Computed values

Formula & Space group & System & Functional & Remark & Result \\
\hline
monoclinic ZnGaInO4 & P2/m, no. 10 & Ga-site Tc, Ga and Zn ordered in rows, charge +3, spin 1/2, about Cs symmetry, nucleus: In with 6 O at 2.11 to 2.37 Å, 3.7 Å from the atom with the most spin, mean of 2 alike & HSE06 & - & Voronoi spin population of the atom 0.001 electrons \\
elemental silicon (Si) & - & nearest-neighbor Va_Si–Ge_Si pair, charge -1, spin 3/2, about C3v symmetry, nucleus: Si with 4 Si at 2.36 to 2.37 Å, 3.94 Å from the atom with the most spin, mean of 3 alike & DD-PBE0 on HSE06 geometries & the ground state is unsure & Voronoi spin population of the atom 0.034 electrons \\
4H-carborundum & - & Ta_i, 4H polytype, charge 0, spin 1/2, about C3v symmetry, nucleus: Si with 4 C at 1.86 to 1.88 Å, 4.98 Å from the atom with the most spin, mean of 3 alike & HSE06 & - & Voronoi spin population of the atom 0.003 electrons; site-projected net spin of s character (PAW sphere) 0.001 electrons; N_p↑ − N_p↓ in the atom's PAW sphere 0.001 electrons \\
monoclinic hafnium dioxide & #14 & Zr_Hf, charge -1, spin 1/2, about C1 symmetry, nucleus: Hf with 7 O at 2.06 to 2.25 Å, 3.41 Å from the atom with the most spin & HSE06 & - & Voronoi spin population of the atom 0.027 electrons; site-projected net spin of s character (PAW sphere) 0.001 electrons; d contribution to the site's PAW-sphere spin magnetisation 0.026 electrons \\
gallium(III) phosphide (GaP) & - & Va_Ga, charge 0, spin 3/2, about Td symmetry, nucleus: Ga with 4 P at 2.36 Å, 4.58 Å from the atom with the most spin, mean of 12 alike & r2SCAN on HSE06 geometries & - & Voronoi spin population of the atom -0.002 electrons \\
beta-trisilicon tetranitride & #176 & C_i, charge +1, spin 1/2, about C1 symmetry, nucleus: Si with 4 N at 1.70 to 1.73 Å, 2.54 Å from the atom with the most spin & PBEsol on HSE06 geometries & - & Voronoi spin population of the atom 0.024 electrons \\
alpha-quartz SiO2 & P3221 & C on O's site next to interstitial Cu, charge +1, spin 1, about C1 symmetry, nucleus: Cu with 1 C at 1.90 Å and 3 O at 2.05 to 2.11 Å, part of the defect, 1.9 Å from the atom with the most spin & PBEsol on HSE06 geometries & the ground state is unsure & Voronoi spin population of the atom 0.520 electrons \\
cubic Y2O3 & Ia-3 & vacancy of Y, charge +2, spin 3/2, on the Y site with 6 O at a mean 2.28 Å, about C2 symmetry, nucleus: Y with 6 O at 2.18 to 2.62 Å, 4.75 Å from the atom with the most spin, mean of 2 alike & r2SCAN on HSE06 geometries & the state is in doubt; the ground state is unsure & Voronoi spin population of the atom -0.001 electrons \\
Si2N2O & Cmc21 & vacancy of Si, charge -1, spin 1/2, about C1 symmetry, nucleus: Si with 1 O at 1.63 Å and 3 N at 1.71 to 1.74 Å, 1.71 Å from the atom with the most spin, the lower in isotropic coupling's size of 2 such & HSE06 & this charge is never the stable one & Voronoi spin population of the atom 0.009 electrons; site-projected net spin of s character (PAW sphere) -0.003 electrons; N_p↑ − N_p↓ in the atom's PAW sphere -0.007 electrons; d contribution to the site's PAW-sphere spin magnetisation 0.009 electrons \\
anatase titania & #141 & Fe_Ti, charge -2, spin 2, about D2d symmetry, nucleus: Ti with 6 O at 1.83 to 2.00 Å, 3.75 Å from the atom with the most spin, mean of 4 alike & r2SCAN on HSE06 geometries & - & Voronoi spin population of the atom -0.001 electrons \\
hexagonal La2O3 & P-3m1 & F on O's site, charge 0, spin 1/2, on the O site with 6 La at a mean 2.73 Å, about C3v symmetry, nucleus: La with 7 O at 2.37 to 2.86 Å, with the most spin, mean of 3 alike & DD-PBE0 on HSE06 geometries & this charge is never the stable one; the defect's images may have set the spin's place & Voronoi spin population of the atom 0.092 electrons \\
zinc-blende GaAs & F-43m & Ga on As's site, charge -1, spin 1/2, about C3v symmetry, nucleus: As with 4 Ga at 2.45 Å, 7.96 Å from the atom with the most spin, mean of 3 alike & HSE06 & - & Voronoi spin population of the atom 0.008 electrons; N_p↑ − N_p↓ in the atom's PAW sphere 0.004 electrons \\
α-aluminium oxide & #167 & Hf_Al, charge 0, spin 1/2, about C3 symmetry, nucleus: Hf with 6 O at 2.02 to 2.17 Å, part of the defect and with the most spin & HSE06 & - & Voronoi spin population of the atom 0.618 electrons; site-projected net spin of s character (PAW sphere) 0.007 electrons; N_p↑ − N_p↓ in the atom's PAW sphere 0.008 electrons; d contribution to the site's PAW-sphere spin magnetisation 0.543 electrons \\
HfZrO4 & Pc & Cu on Hf's site, polar orthorhombic phase, Hf and Zr in alternate (001) planes, charge -1, spin 1, about C1 symmetry, nucleus: Hf with 7 O at 2.03 to 2.32 Å, 3.71 Å from the atom with the most spin & r2SCAN on HSE06 geometries & - & Voronoi spin population of the atom 0.001 electrons \\
magnesia (MgO) & - & P_O, charge +1, spin 1, about D3d symmetry, nucleus: P with 6 Mg at 2.35 Å, part of the defect and with the most spin & HSE06 & - & Voronoi spin population of the atom 1.168 electrons; site-projected net spin of s character (PAW sphere) 0.013 electrons; N_p↑ − N_p↓ in the atom's PAW sphere 0.783 electrons; d contribution to the site's PAW-sphere spin magnetisation 0.002 electrons \\
rutile SnO2 & P42/mnm & N on O's site, charge +3, spin 1, about C1 symmetry, nucleus: Sn with 6 O at 1.96 to 2.30 Å, 3.15 Å from the atom with the most spin & HSE06 & this charge is never the stable one & Voronoi spin population of the atom 0.008 electrons; site-projected net spin of s character (PAW sphere) 0.002 electrons; N_p↑ − N_p↓ in the atom's PAW sphere 0.004 electrons; d contribution to the site's PAW-sphere spin magnetisation 0.005 electrons; f-orbital spin population in the atom's PAW sphere 0.001 electrons \\